Cd3BeS2Se2 [R3m, #160], (10-10) in-plane biaxial strain of +1%; r2SCAN+rVV10; energy relative to the unstrained cell: 1.370 meV/atom; mean in-plane stress, positive in tension: 0.925 GPa